{"compound": "Al2GaInP3As", "space_group": "Cm", "method": "DFT-HSE06", "remark": "doubtful: it includes the strain energy of another functional's geometry", "ΔH_mix relative to In2Al2P3As (Fmm2) and Ga2Al2P3As (Fmm2) [meV/atom]": -0.722}